Crystal, Space group, Theory, Calculated bandgap [eV]
Zn5SeS4, R3m, DD-r2SCANH with spin-orbit coupling, 3.19
copper mercury aluminum sulfide CuHg2AlS4, "I-4, tetragonal", an optimally tuned hybrid with spin-orbit coupling, 1.50